First-principles data

vacancy-ordered double perovskite PbCs2Cl6; PBEsol; lowest optical phonon at the zone centre (negative if imaginary): 45.30 cm⁻¹